First-principles data

Pu2VCl8 (C2/m) by r²SCAN+U+rVV10 → electrons per atom (filled shells, Pu 6d) 1.8, electrons per atom (filled shells, Pu 5f) 5.2, band centre from the valence band top (filled shells, Pu 5f) -0.99 eV, electrons per atom (filled shells, V 3d) 3.6, band centre from the valence band top (filled shells, V 3d) -0.95 eV, electrons per atom (filled shells, Cl 3p) 5.3
Cu6NiGeS8 (F-43m) by r2SCAN → electrons per atom (filled shells, Cu 3d) 9.6, band centre from the Fermi level (filled shells, Cu 3d) -2.49 eV, electrons per atom (filled shells, Ni 3d) 8.5, band centre from the Fermi level (filled shells, Ni 3d) -2.49 eV, electrons per atom (filled shells, Ge 4s) 1.2, band centre from the Fermi level (filled shells, Ge 4s) -10.67 eV